reaction Rh(hfac)(CO)2* → Rh(CO)2* + hfac* on Rh(111) precovered with 7.6 H per nm², 1.57 nm² cell, hfac: hexafluoroacetylacetonate by harmonic transition-state theory on optB88-vdW//rev-vdW-DF2 (remark: the same calculation in rev-vdW-DF2 missed its lab check on clean surfaces' barriers; the barrier may be too high, as the path starts above the reactants' lowest state; may be too fast, as any rise to the separated fragments isn't counted) => log10 k$_{fwd}$ (s⁻¹) at 200 °C 4.3, log10 k$_{fwd}$ (s⁻¹) at 300 °C 6.0, log10 k$_{fwd}$ (s⁻¹) at 400 °C 7.1, log10 of the reactive sticking probability at 300 °C, assuming no blocking by the layer 0.0
reaction O2* → 2 O* on Ru(10-15) precovered with 2.2 tmm per nm², 1.35 nm² cell, tmm: trimethylenemethane by harmonic transition-state theory on RPBE//rev-vdW-DF2 (remark: the layer rearranges into a lower form than its reference; an adsorbed state may be short-lived; it may split as it lands; counts from the reactant's rearranged layer; the search may have missed a lower arrangement of the layer; no saddle was found on the path) => log10 k$_{fwd}$ (s⁻¹) at 200 °C 13.0, log10 k$_{fwd}$ (s⁻¹) at 300 °C 13.0, log10 k$_{fwd}$ (s⁻¹) at 400 °C 13.1
cleavage reaction N$_2$H$_4$(a) → 2 NH$_2$(a) on the CO-covered Mo(110) facet (12.5 CO per square nanometre), lateral cell area: 1.12 nm² by harmonic transition-state theory on r²SCAN+rVV10//rev-vdW-DF2 (remark: the same calculation in rev-vdW-DF2 missed its lab check on clean surfaces' barriers) => log10 k$_{fwd}$ (s⁻¹) at 200 °C -2.2, log10 k$_{fwd}$ (s⁻¹) at 300 °C 0.6, log10 k$_{fwd}$ (s⁻¹) at 400 °C 2.5, log10 of the reverse reaction rate per site in s⁻¹ at unit coverages and 300 °C -16.1